Calculated properties

HSE06 gives InAl3B2As6 (space group P1) a calculated widest band gap in the vicinity of the Fermi level of 0.635 eV and a calculated energy gap between occupied and unoccupied states of 0.635 eV.